DFT results

## Ca2Nb2O7 (C2/m), (110) surface, 5.5 Å film
GGA-PBEsol results
ionization potential: 6.90 eV

## YAgCuIn (No. 216), (110) face, t$_{film}$ = 7.1 Å
r²SCAN results
mean NN distance: 2.845 angstrom
vertical distance between the film's topmost and bottommost nuclei: 5.435 angstrom
shortest interatomic distance d$_{min}$: 2.832 angstrom

## HfPtSe$_2$Te$_2$ (No. 8), nanosheet, 1-layer slab
HSE06+D3(BJ) results
remark: doubtful
ionization potential: 5.23 eV

## Li$_8$N$_2$Te (No. 109), As-for-Te substitution (As$_{\mathrm{Te}}$), substituted fraction x = 1/4
optPBE-vdW results
remark: doubtful: the moment doesn't fit the electron count, so bands are partly filled on this k-mesh
total spin magnetic moment of the cell: 0.665 μB
maximum local spin moment: 0.055 μB